When monoclinic Y2Cr4Zn3C3 (No. 15) is calculated with r²SCAN, the carbon 2p band centre (filled states only, Fermi level at zero) is -3.74 eV.